When Pb3HgSSe3 (No. 6) is calculated with HSE06, the average distance from the Pb site to its 4 nearest neighbors is 2.955 angstrom.

When CaHgSn (No. 194) is calculated with HSE06 (remark: doubtful: it relaxed to a cell whose proportions differ from the given one's by over 8%), the formation enthalpy is -0.5 eV atom⁻¹.

When NbMnAl (P63/mmc) (spins ferromagnetic) is calculated with HISS, the near-Fermi-level density of states (DOS, window half-width ≈ 0.4 eV) is 0.408 states/eV per atom, the spin polarization near the Fermi level is 17.81 % and the maximum atom-resolved spin moment is 4.190 Bohr magnetons.

When Zr2TiVS8 (No. 164) is calculated with TASK, the maximum atom-resolved spin moment is 1.558 Bohr magnetons.

When Mg2Nb3O8 (No. 12) is calculated with r2SCAN (remark: doubtful: a missing or small moment may come from starting with too little spin, or none), the formation enthalpy is -2.8 eV atom⁻¹.

We ran r2SCAN on Sc3Rh2Pt (No. 123) (-1% biaxial strain in the (001) plane) and found that its computed E_gap is 0.0 eV.

When Au6AgAl2 (Fmmm) is calculated with AM05 (remark: doubtful: it includes the strain energy of another functional's geometry), the formation enthalpy is -0.2 eV atom⁻¹.

We ran LDA on rock-salt YN (No. 225) (+1.6% biaxial strain in the (110) plane) and found that its energy relative to the unstrained structure is 8.226 meV per atom and its average in-plane stress (σ_xx + σ_yy)/2 (tensile > 0) is 6.185 GPa.

When La4NbZrO10 (No. 38) is calculated with r2SCAN, the V/N is 17 Å^3/atom.

We ran vdW-DF-cx on MnRhO4 (No. 4) and found that its near-Fermi-level density of states (DOS, window half-width ≈ 0.4 eV) is 0.535 states/eV per atom, its spin polarization near the Fermi level is 31.83 % and its maximum atom-resolved spin moment is 2.757 Bohr magnetons.

We ran N12 on MgSn3N4 (No. 139) and found that its near-Fermi-level density of states (DOS, window half-width ≈ 0.2 eV) is 0.204 states/eV per atom.

We ran PBEsol on LuCuHgAs2 (No. 156) (remark: without LO-TO splitting) and found that its maximum zone-center phonon frequency (no LO-TO splitting) is 214 cm⁻¹.

We ran SevenNet-0 (machine-learned potential) on FePtNi4 (No. 65) and found that its formation enthalpy is -0.1 eV atom⁻¹.

When Sc3O (No. 182) is calculated with MACE-MPA-0 (machine-learned potential), the Voigt–Reuss–Hill shear modulus is 54.20 GPa, the aggregate Young's modulus Y (VRH) is 137.2 GPa, the single-crystal elastic constant C11 is 177.4 GPa, the single-crystal elastic constant C12 is 77.80 GPa, the single-crystal elastic constant C13 is 49.72 GPa and the single-crystal elastic constant C33 is 170.8 GPa.

When CaCuAuSn2 (No. 2) is calculated with HSE06, the computed E_gap is 0.0 eV.

We ran HSE06 on C4H7I2NTe2 (No. 9) (+1.2% uniaxial strain along [001]) and found that its computed E_gap is 2.8 eV.